{"compound": "intermetallic Zr5Al4 (30-34) surface", "space_group": "P6_3/mcm, No. 193", "method": "DFT (r2SCAN)", "surface energy [J/m²]": 1.84}
{"compound": "ZrNb8", "space_group": "I4/mmm", "method": "DFT (r2SCAN)", "bulk modulus [GPa]": 156}
{"compound": "zirconium selenide ZrSe", "space_group": "P6_3/mmc, No. 194", "method": "DFT (r2SCAN)", "density [g/cm³]": 6.94, "energy above competing phases [meV/atom]": 252, "cohesive energy [eV/atom]": 5.41, "states at Fermi level [per eV per atom]": 0.30}
{"compound": "ordered In0.5Al0.5F3", "space_group": "P312, No. 149", "method": "DFT (r2SCAN)", "electronic permittivity by r2SCAN": 2.17}
{"compound": "WAlB", "space_group": "Cmcm", "method": "DFT (PBEsol)", "energy of formation [eV per atom]": -0.34}
{"compound": "(BF3)(CF4)2(ClO2F)", "space_group": "P1, No. 1", "system": "(1-11) facet", "method": "r2SCAN+rVV10", "surface energy [J/m²]": 0.08}
{"compound": "bulk Janus 3R-MoSeS", "method": "Meep, on r2SCAN with the gap of HSE06", "wire-grid extinction ratio at 365 nm [dB]": 51.8, "wire-grid transmittance at 365 nm [%]": 59}
{"compound": "Ba3GeO4", "space_group": "Pmn2_1, No. 31", "method": "G0W0@r2SCAN", "electrons' onset of fast impact ionisation by G0W0 [eV]": 8.7, "computed band gap by G0W0, as the ionisation rates use it [eV]": 4.21, "holes' onset of fast impact ionisation by G0W0 [eV]": 6.9, "lifetime of electrons 15 eV above the conduction bottom by G0W0 [fs]": 0.84}
{"compound": "β-B2O3", "method": "r2SCAN, quasi-harmonic to first order", "mean linear thermal expansion at 300 K by r2SCAN [10⁻⁶/K]": 3.7, "mean linear thermal expansion from 300 to 1000 K by r2SCAN [10⁻⁶/K]": 6.4, "mean Grüneisen parameter at 300 K by r2SCAN": 0.76, "thermal pressure coefficient at 300 K by r2SCAN [MPa/K]": 1.88, "observed": "B2O3 (amorphous): linear thermal expansion coefficient 15 10⁻⁶/K (mean coefficient), Grüneisen parameter 0.35 (293 K)"}
{"compound": "Sr4BeSi3B2O14", "space_group": "P1", "method": "G0W0 with spin-orbit coupling", "computed band gap [eV]": 7.80}
{"compound": "ordered In0.25Ga0.75N", "space_group": "Pmn2_1, No. 31", "method": "hybrid DFT (HSE06)", "net moment [μB per atom]": 0.00}
{"compound": "praseodymium scandium sulfide Pr2Sc3S6", "space_group": "C2/m, No. 12", "method": "r2SCAN+rVV10", "density [g/cm³]": 4.20, "energy above competing phases [meV/atom]": 33, "states at Fermi level [per eV per atom]": 0.43}
{"compound": "tantalum carbide Ta3C2", "space_group": "P-3m1, No. 164", "system": "(01-17) facet", "method": "DFT (r2SCAN)", "surface energy [J/m²]": 2.32}
{"compound": "CaTiTa3V2Co2Ru4Sb7", "space_group": "R3m, No. 160", "system": "temperature: 300, grain: 100", "method": "hybrid DFT (HSE06)", "lattice thermal conductivity in its best direction at 300 K by the Boltzmann equation in HSE06 [W/(m K)]": 9.50, "mean lattice thermal conductivity with one isotope of each element at 300 K by the Boltzmann equation in HSE06 [W/(m K)]": 7.34, "share of the heat-carrying phonons' scattering that is by four-phonon collisions at 300 K by the Boltzmann equation in HSE06 [%]": 3.4, "free path beyond which half of the heat is carried at 300 K by the Boltzmann equation in HSE06 [nm]": 49.8, "lattice thermal conductivity along a at 300 K by the Boltzmann equation in HSE06 [W/(m K)]": 9.50, "lattice thermal conductivity along b at 300 K by the Boltzmann equation in HSE06 [W/(m K)]": 9.50}
{"compound": "antiperovskite Ca3BiN", "space_group": "Pm-3m", "method": "DFT (r2SCAN)", "density [g/cm³]": 4.89, "energy above competing phases [meV/atom]": -124, "cohesive energy [eV/atom]": 3.88}
{"compound": "K5CuO2(O2)", "space_group": "Cc, No. 9", "system": "(10-1) facet", "method": "r2SCAN+U", "remark": "may be polar", "surface energy [J/m²]": 0.40}
{"compound": "gallium phosphide GaP", "space_group": "Cm, No. 8", "method": "DFT (r2SCAN)", "shear modulus [GPa]": 49, "Young's modulus [GPa]": 121, "observed": "GaP (F-43m): shear modulus 56 GPa (polycrystal, 298 K), Young's modulus 140 GPa"}
{"compound": "aluminum chromium vanadium oxide AlCrV2O8", "space_group": "C2/m, No. 12", "method": "r2SCAN+U, with HSE06's ε∞", "highest vibration at Γ, with the longitudinal shift [cm⁻¹]": 1068, "static birefringence": 0.14}
{"compound": "AlSiSe", "space_group": "R-3m", "system": "temperature: 300", "method": "Boltzmann equation in r2SCAN+rVV10", "mean lattice thermal conductivity in r2SCAN with dispersion forces at 300 K [W/(m K)]": 24.7, "lattice thermal conductivity in its worst direction at 300 K by the Boltzmann equation in r2SCAN [W/(m K)]": 1.95, "ratio of the best direction's lattice thermal conductivity to the worst's at 300 K by the Boltzmann equation in r2SCAN": 18.46, "mean width of the phonons, as a share of their frequency, at 300 K by the Boltzmann equation in r2SCAN [%]": 0.50, "share of the lattice thermal conductivity that is tunnelling between modes at 300 K by the Boltzmann equation in r2SCAN [%]": 0.00}
{"compound": "fcc ScH2", "method": "DFT (r2SCAN)", "phonon-limited resistivity at 300 K along the best direction in r2SCAN [μΩ cm]": 14.77, "ratio of the highest to the lowest resistivity by direction in r2SCAN": 1.00, "phonon-limited resistivity at 77 K by Ziman's formula in r2SCAN [μΩ cm]": 1.08, "rise of the phonon-limited resistivity with temperature at 300 K in r2SCAN [% per K]": 0.440, "Drude lifetime of the electrons at 300 K in r2SCAN [fs]": 14.1, "plasma energy in r2SCAN [eV]": 4.84}
{"compound": "yttrium zirconium rhodium nitride Y4ZrRh2N", "space_group": "C2/c, No. 15", "system": "(30-1) facet", "method": "DFT (PBEsol)", "surface energy [J/m²]": 1.39}
{"compound": "Zr5Ta2Nb5O5N15", "space_group": "Cm, No. 8", "method": "DFT (r2SCAN)", "density [g/cm³]": 6.09, "energy above competing phases [meV/atom]": 10, "cohesive energy [eV/atom]": 6.92}
{"compound": "AgZnSiTe3", "space_group": "P2_1/c, No. 14", "method": "DFT (r2SCAN)", "computed least direct gap [eV]": 1.66}
{"compound": "CdZnGa3As3S2", "space_group": "Pmn21", "method": "hybrid DFT (HSE06)", "computed least direct gap [eV]": 1.31}